Computed values

r2SCAN+rVV10 predicts that GeSbTe [P-3m1, No. 164] has a V/N of 29.1 A^3/atom.
DFT-r2SCAN predicts that Ti3NbMo2C6 [C2/m, No. 12] has a bulk modulus of 301 GPa.